Calculated properties

yttrium orthotantalate (YTaO4) (Cmc21, No. 36)
functional: GGA-PBEsol
mean electron effective mass: 1.63 m_e

BaSrCd2Sb4 (P4mm, No. 99), 1/1 superlattice
functional: PET-OMAD-S (machine-learned potential)
highest zone-centre vibration of the computed cell: 155.9 cm⁻¹

Pb2HfZrO6 (Amm2, No. 38), 1/1 superlattice
functional: r²SCAN
formation energy: -2.81 eV/atom

V3Mo3Si2 (R32, No. 155), 1/1 superlattice
functional: r²SCAN+SOC
density of states within about 0.4 eV of the Fermi level: 0.463 states/eV per atom

Ga2TeS (P63mc, No. 186)
functional: PET-OMat-S+D3(BJ) (machine-learned potential)
formation energy: -0.45 eV/atom

Cr4Ga (I4/m, No. 87)
functional: r²SCAN+rVV10
remark: doubtful: it includes the strain energy of another functional's geometry
formation energy: 0.17 eV/atom

Y2SeSF2 (P2/c, No. 13), 2/2 superlattice
functional: HSE
formation energy: -3.13 eV/atom

Ca2SnPbAsP (Pm, No. 6), 2/2 superlattice
functional: r²SCAN
formation energy: -0.84 eV/atom